Simulation summary

| crystal | symmetry | system | method | remark | formation energy [eV] |
|---|---|---|---|---|---|
| Pt1 Se8 Sn2 Ti1 | P2/m | neutral point defect Se_Sn (site 2 of 2), 24 atoms per supercell, pure elements as reference | r²SCAN+SOC | doubtful: it includes the strain energy of another functional's geometry | 1.64 |
| ordered GaP0.75As0.125Sb0.125 | Amm2 | neutral point defect V_P (site 3 of 3), 32 atoms per supercell, pure elements as reference | HSE | doubtful: it includes the strain energy of another functional's geometry | 3.88 |
| TiNb2WC2 | Pm | neutral W vacancy (site 2 of 2), 24-atom cell, from the pure elements | HSE | doubtful: it includes the strain energy of another functional's geometry | 4.83 |
| Pd1 Ru1 V6 | Pm-3 | neutral point defect v_Ru, 32 atoms per supercell, pure elements as reference | PET-OMat-S (machine-learned potential) | - | 3.57 |
| MgFe6Ge6 | P6/mmm | neutral Fe-on-Ge antisite (site 2 of 3), 39-atom cell, from the pure elements | HSE | doubtful: it includes the strain energy of another functional's geometry | 0.03 |
| KInW2O8 | P-3m1 | neutral O vacancy (3-fold site), 36-atom cell, from the pure elements | HSE | doubtful: it includes the strain energy of another functional's geometry | 4.48 |
| GaAl5N5P | Cm | neutral N vacancy (site 5 of 5), 36-atom cell, from the pure elements | MACE-MPA-0 (machine-learned potential) | - | 4.68 |
| As4 Mo1 P4 Ta3 | Cm | neutral point defect V_Ta (next to 5 As, 3 P and 3 Ta), 36 atoms per supercell, pure elements as reference | SCAN+rVV10 | doubtful: it includes the strain energy of another functional's geometry | 4.66 |
| Cd1 Ga2 Se2 Te2 | P1 | neutral point defect F_i, 35 atoms per supercell, pure elements as reference | PBEsol+D3(BJ) | doubtful: it includes the strain energy of another functional's geometry | -1.71 |
| K2Te5 | C2/m | neutral Cu interstitial, 28-atom cell, K-rich | PET-OMat-S (machine-learned potential) | - | 0.40 |
| ordered In0.875Ga0.125As0.625Sb0.375 | R3m | neutral point defect In_As (site 2 of 5), 48 atoms per supercell, pure elements as reference | GGA-PBEsol | doubtful: it relaxed to a cell whose proportions differ from the given one's by over 8% | 1.85 |
| Al3 C3 Hf4 Nb2 | C2/c | neutral point defect C_Al (site 1 of 2), 24 atoms per supercell, pure elements as reference | r²SCAN | - | 3.27 |
| BiTeO4 | Cc | neutral O vacancy (site 8 of 8), 24-atom cell, from the pure elements | GGA-PBEsol | - | 1.79 |
| ordered In0.75Ga0.25P | P-4m2 | neutral point defect V_In (site 1 of 2), 32 atoms per supercell, pure elements as reference | LDA | doubtful: it includes the strain energy of another functional's geometry | 4.35 |
| HfZr4TiSi4 | P4/m | neutral Ti-on-Zr antisite, 30-atom cell, from the pure elements | PET-OMAD-S (machine-learned potential) | - | 0.44 |
| Se3 Si1 Te3 Y8 | R-3m | neutral point defect Se_Te, 30 atoms per supercell, pure elements as reference | rev-vdW-DF2 | doubtful: it includes the strain energy of another functional's geometry | -0.87 |
| Ca3 Rh1 Zn3 | P-1 | neutral point defect V_Ca (7-fold site), 28 atoms per supercell, pure elements as reference | SG4 | doubtful: it includes the strain energy of another functional's geometry | 1.17 |
| Ag1 Ca3 Mg2 | C2/m | neutral point defect Mg_Ca (next to 3 Ag, 6 Ca and 5 Mg), 36 atoms per supercell, pure elements as reference | HSE | doubtful: it includes the strain energy of another functional's geometry | 0.23 |
| C4 Ta1 Ti7 | R3m | neutral point defect V_Ti (site 3 of 3), 24 atoms per supercell, pure elements as reference | HSE | doubtful: it includes the strain energy of another functional's geometry | 4.87 |
| Mg3Zr | P63/mmc | neutral Zr vacancy, 24-atom cell, Zr-rich | GGA-PBEsol | - | 0.88 |
| Al3 Ga3 In1 N7 | R3m | neutral point defect V_N (site 4 of 7), 42 atoms per supercell, pure elements as reference | SOGGA | doubtful: it includes the strain energy of another functional's geometry | 4.75 |
| Se2 Ta2 Te4 W1 | P3m1 | neutral point defect Ta_Te (site 3 of 4), 36 atoms per supercell, pure elements as reference | MACE-MPA-0 (machine-learned potential) | doubtful: it includes the strain energy of another functional's geometry | 3.51 |
| Au3 Bi2 K1 Rb2 | R-3m | neutral point defect Bi_i, 32 atoms per supercell, pure elements as reference | GGA-PBEsol | doubtful | 1.42 |
| Ge5 Si1 Sn6 | P3m1 | neutral point defect V_Ge (site 1 of 5), 36 atoms per supercell, pure elements as reference | GGA-PBEsol | - | 0.19 |
| Y2Ir3Ga | P63/mmc | neutral Y-on-Ir antisite, 36-atom cell, from the pure elements | r²SCAN | - | 2.47 |
| C1 Hf6 N2 | P-31m | neutral point defect H_i, 27 atoms per supercell, pure elements as reference | HSE | doubtful: it includes the strain energy of another functional's geometry | -1.16 |
| C1 Ge5 Si6 | P1 | neutral point defect V_Ge (site 3 of 3), 36 atoms per supercell, pure elements as reference | PET-MAD-S 1.6 (machine-learned potential) | - | 2.41 |
| ordered LaCoGe0.5Si0.5 | P4mm | neutral point defect Si_i, 24 atoms per supercell, pure elements as reference | r²SCAN | doubtful | 1.08 |
| Ge5Si2C | Cm | neutral C vacancy, 32-atom cell, from the pure elements | r²SCAN+SOC | doubtful: it includes the strain energy of another functional's geometry | -0.55 |
| F1 O1 P1 | P21 | neutral point defect V_F, 36 atoms per supercell, pure elements as reference | LDA | doubtful: it includes the strain energy of another functional's geometry | 4.80 |
| Nb3 Pd1 Ti4 | Pmmm | neutral point defect V_Nb (14-fold site), 32 atoms per supercell, pure elements as reference | PET-MAD-S 1.6 (machine-learned potential) | - | 1.86 |
| Ni2 Si4 Zr3 | C2/m | neutral point defect V_Zr (12-fold site), 27 atoms per supercell, pure elements as reference | r²SCAN+rVV10 | - | 4.32 |